LaBiO₄ in C2/c, No. 15 was studied in r²SCAN, where its bulk modulus B equals 122 GPa.

Mn₄GaGe in P4/nmm, No. 129 was studied in r²SCAN, where its bulk modulus B equals 85 GPa.

Within GGA-PBEsol, MgTi₂VN₄ in I4̄m2, No. 119 is found to have a bulk modulus B of 264 GPa.

Within r²SCAN, Ta5CN4 in P-6m2 is found to have a bulk modulus B of 346 GPa.

Cu₇MgRh₆O₁₄ in P1̄, No. 2 was studied in r²SCAN, where its bulk modulus B equals 173 GPa.

KYMo2O8 in Pbcn was studied in r²SCAN+rVV10, where its bulk modulus B equals 40 GPa.

Within r²SCAN, CaMg15Si8 in F-43m is found to have a bulk modulus B of 56 GPa.

Within r²SCAN+rVV10, MnScAlSe4 in P3m1 is found to have a bulk modulus B of 43 GPa.

TiCrGe in P6̄2m, No. 189 was studied in r²SCAN, where its bulk modulus B equals 120 GPa.

VO in Pmmn, No. 59 was studied in r²SCAN+U, where its bulk modulus B equals 180 GPa.

VBe12 in I4/mmm was studied in r²SCAN, where its bulk modulus B equals 132 GPa.

MgB₄ in Pnma, No. 62 was studied in r²SCAN, where its bulk modulus B equals 165 GPa.

V4Fe8Ga3Si in Pm-3m was studied in r²SCAN, where its bulk modulus B equals 158 GPa.

Mn4Ni2Cu2N in I4/mmm was studied in r²SCAN, where its bulk modulus B equals 139 GPa.

antiperovskite Ca₃SnO in Pm3̄m, No. 221 was studied in r²SCAN, where its bulk modulus B equals 60 GPa.

Cr₇MnSi₁₆ in P4/mmm, No. 123 was studied in r²SCAN, where its bulk modulus B equals 211 GPa.